Calculated properties

Q: What does scalar-relativistic ωB97M-V give for an isolated pair of neutral Sc and Y atoms (lowest electronic state found, spin-unrestricted) (remark: unlike r2SCAN's)?
A: The 2M_S at R = 0.8 Å is 0.00, the 2M_S at R = 1.6 Å is 0.00 and the 2M_S at R = 2.2 Å is 0.00.

Q: What does scalar-relativistic Hartree-Fock give for a single gas-phase pair of neutral Cr and In atoms (lowest-energy state found, separate α and β spatial orbitals) (remark: unlike r2SCAN's)?
A: The 2M_S at R = 1.2 Å is 7, the 2M_S at R = 1.3 Å is 7, the 2M_S at R = 1.4 Å is 7, the 2M_S at R = 1.5 Å is 7, the 2M_S at R = 1.6 Å is 7 and the 2M_S at R = 1.8 Å is 7.

Task: estimate the scalar-relativistic Hartree-Fock result for a single gas-phase pair of neutral Mn and Se atoms (lowest-energy state found, separate α and β spatial orbitals) (remark: unlike r2SCAN's).
Answer: 2M_S at R = 0.25 Å 3 and 2M_S at R = 1 Å 5

Task: estimate the scalar-relativistic r2SCAN result for an isolated pair of neutral Zr and La atoms (lowest electronic state found, spin-unrestricted).
Answer: 2M_S at R = 0.35 Å 1, 2M_S at R = 0.4 Å 1, 2M_S at R = 0.45 Å 3, 2M_S at R = 0.5 Å 3, 2M_S at R = 0.6 Å 1 and 2M_S at R = 0.7 Å 3